[a mean-field microkinetic model on r2SCAN+rVV10//rev-vdW-DF2 (worse than guessing on published processes)] thermal ALD of Pt on Pt(111) from Pt(MeCp)(CH3)3, then O2, then CH3OH, doses: 10 Pa for 2 s then 100 Pa for 10 s then 100 Pa for 10 s, with 5 s purges (remark: this model missed its lab check; depends on steps whose barriers are unknown; the model has no sink for the precursor's carbon, so any that stays limits growth; self-limited growth): net growth per cycle (GPC) of Pt at 400 °C = 2.3 atoms/nm²
[a mean-field microkinetic model on optB88-vdW//rev-vdW-DF2 (worse than guessing on published processes)] thermal ALD of PtSi on Si-terminated PtSi(011) (axes b < a < c) from Pt(CH3)3Cp, then SiHCl3, then H2, doses: 10 Pa for 2 s then 100 Pa for 10 s then 100 Pa for 10 s, with 5 s purges (remark: this model missed its lab check; the model has no sink for the precursor's carbon, so any that stays limits growth; saturation is unsure, as dense layers rebuild the surface; no growth of PtSi; that may be false, as this functional puts deposition too far uphill): net growth per cycle (GPC) of Pt at 200 °C = 0.00 atoms/nm², net growth per cycle (GPC) of Si at 200 °C = 0.00 atoms/nm²